DFT (PBEsol) run on vacancy-compensated Y-doped Pca2₁ Hf0.5Zr0.5O2, Y on 6.25% of cation sites and vacancies on 1.56% of O sites, film orientation (001), biaxial strain 0%, one Hf15Zr15Y2O63 SQS, switching path: uniform, polar ↔ spacer layer swap (remark: the same calculation in r2SCAN+rVV10 missed its lab check; real films switch at far lower fields) finished: ideal coercive field from the steepest point of the switching energy profile, forward = 10.4 MV/cm, intrinsic coercive field from max. dE/dP along the path, backward switching = 7.4 MV/cm
r²SCAN+rVV10 run on polar orthorhombic (Pca2_1) HfO2, Al on 6.25% of cation sites, Ce on 3.12% of cation sites, compensating O vacancies on 1.56% of O sites, σ = 0, Hf29Al2CeO63 SQS (one configuration), homogeneous P reversal through Pbcm, O anions traversing the metal planes (remark: this method missed its lab check; includes an atom's hop to another site; real films switch at far lower fields) finished: ideal coercive field from the steepest point of the switching energy profile, forward = 16.3 MV/cm, intrinsic coercive field from max. dE/dP along the path, backward switching = 16.3 MV/cm
DFT (PBEsol) run on wz-Al0.75Sc0.25N with a cation-site Ga concentration of 8.33%, 0 GPa, one Al32Sc12Ga4N48 quasirandom supercell, spatially uniform +P to −P switching through P6_3/mmc (remark: the same calculation in r2SCAN+rVV10 missed its lab check; real films switch at far lower fields) finished: ideal coercive field from the steepest point of the switching energy profile, forward = 15.3 MV/cm, intrinsic coercive field from max. dE/dP along the path, backward switching = 14.7 MV/cm